Simulation summary

Calculations on Al3Sc (L12, Cu3Au structure type), Σ5 (310)[001] symmetric tilt GB, Ti on Sc site (one solute atom per 1.06 nm²) with RPBE (remark: not checked against measurements) yield a solute segregation energy to the energetically preferred site from a substitutional site in bulk Al3Sc (negative if bound) of -0.23 eV.